First-principles data

Calculations on tetragonal ZrO2 with AMSET (on r²SCAN's bands) yield a mobility of electrons in the photodiode of 31.6 cm²/(V s) and a mobility of holes in the photodiode of 8.3 cm²/(V s).

With AMSET (on HSE06's bands), we obtain for HgCdSi2As4 (space group I-4) (wavelength: 940, thickness: 600, diameter: 5, bias: 1.2, gap: HSE06, bands: hse06) a mobility of electrons in the photodiode of 1836.8 cm²/(V s) and a mobility of holes in the photodiode of 266.9 cm²/(V s).

Calculations on SnGeO3 (space group R-3) with AMSET (on r²SCAN's bands) yield a mobility of electrons in the photodiode of 24.1 cm²/(V s) and a mobility of holes in the photodiode of 91.7 cm²/(V s).

With AMSET (on r²SCAN's bands), we obtain for TlAl2As3 (space group Cc) (wavelength: 630, thickness: 600, diameter: 10, bias: 0.5, gap: HSE06, bands: semilocal) a mobility of electrons in the photodiode of 1657.7 cm²/(V s) and a mobility of holes in the photodiode of 98.6 cm²/(V s).

Calculations on Ca2In2O5 (space group Cmcm) (wavelength: 248, thickness: 2000, diameter: 80, bias: 5, gap: HSE06, bands: semilocal) with AMSET (on r²SCAN's bands) yield a mobility of electrons in the photodiode of 88.8 cm²/(V s) and a mobility of holes in the photodiode of 3.0 cm²/(V s).

With AMSET (on HSE06's bands), we obtain for CsZnInAs2 (space group I-4m2) a mobility of electrons in the photodiode of 66.5 cm²/(V s) and a mobility of holes in the photodiode of 19.6 cm²/(V s).

Calculations on CaO (space group P6_3/mmc) (wavelength: 193, thickness: 2000, diameter: 50, bias: 3, gap: HSE06, bands: semilocal) with AMSET (on r²SCAN's bands) yield a mobility of electrons in the photodiode of 52.3 cm²/(V s) and a mobility of holes in the photodiode of 7.9 cm²/(V s).

Calculations on Ca2LaGa3O8 (space group Pmc2_1) (wavelength: 193, thickness: 2000, diameter: 80, bias: 5, gap: HSE06, bands: semilocal) with AMSET (on r²SCAN's bands) yield a mobility of electrons in the photodiode of 72.6 cm²/(V s) and a mobility of holes in the photodiode of 10.1 cm²/(V s).